- (10-10)-oriented CaPd2Sn surface (P63/mmc), 3.9 Å film: vdW-DF-C09 (remark: doubtful) density of states within about 0.2 eV of the Fermi level 0.632 states/eV per atom
- CuAl2-type FeSn2, Na substitutional on Fe, 1 in 8: PET-OMat-S (machine-learned potential) (remark: not the ground state) substitution energy 1.16 eV
- TiSi2 (P3212), Nb substituting for Ti, 1 in 9: SCAN+rVV10 density of states within about 0.4 eV of the Fermi level 0.364 states/eV per atom
- Ba2LaTaO6 (R-3), Mn substitutional on Ta, 1 in 4: WC calculated widest gap near the Fermi level 1.576 eV, calculated gap between filled and empty levels 0.000 eV
- BaMnAl3 (Pm-3m), Ca substituting for Ba, 1 in 8: HSE06 (remark: doubtful: it includes the strain energy of another functional's geometry) substitution energy -0.01 eV
- (11-20)-oriented Hf2ZrTiN4 surface (R-3m), 4.7 Å film: optPBE-vdW work function 3.72 eV
- MgRuAs (Pnma), neutral As interstitial, 24-atom cell, from the pure elements: r²SCAN formation energy 3.00 eV
- (100)-oriented TaNbN2 surface (Imm2), 4.3 Å film: PBEsol work function 4.85 eV
- (010)-oriented Pb5Sn2Se7 surface (C2/m), 13.4 Å film: HISS calculated smallest direct gap 1.238 eV
- TiVRuSn (F-43m), (110) surface, 6.7 Å film: vdW-DF-cx magnetic moment 0.65 μB per atom
- MgP2 (Cmce): HSE06 calculated widest gap near the Fermi level 1.326 eV, calculated gap between filled and empty levels 1.326 eV
- CuMoO4 (Cmcm), (110) surface, 9.6 Å film: HSE06 calculated band gap 2.09 eV